Computed values

Q: What does r2SCAN with HSE06's shift give for Zr<sub>18.7</sub>Hf<sub>10.8</sub>Nb<sub>3.3</sub>O<sub>67.2</sub> glass (remark: a learned potential made the glass)?
A: The theoretical Tauc band gap is 4.67 eV and the real part of the refractive index at 633 nm is 2.145.